Calculated properties

## Al2Si2O7 (space group C2/m)
PBEsol results
computed band-gap energy: 5.3 eV

## ScPt2Zn (space group I4/mmm), -0.75% uniaxial strain along [100]
r2SCAN results
computed band-gap energy: 0.0 eV

## rock-salt stannous selenide, under uniaxial strain of +2.4% in the [110] direction, other dimensions fixed
PBEsol results
computed band-gap energy: 0.0 eV
experiment: unstrained SnSe (orthorhombic distorted rocksalt): band gap 0.9 eV

## Ag4TiSe4 (space group I-42m)
r2SCAN results
computed band-gap energy: 1.3 eV

## ScZrIn6 (space group P4/mmm)
HSE06 results
computed band-gap energy: 0.0 eV

## Nb4Co3Ir (space group I4/mmm)
HSE12s results
computed band-gap energy: 0.0 eV

## KErS2 (space group R-3m)
HSE06 results
remark: not the ground state
computed band-gap energy: 3.2 eV

## FeOsC8O8 (space group C2/m)
HSE06 results
computed band-gap energy: 3.3 eV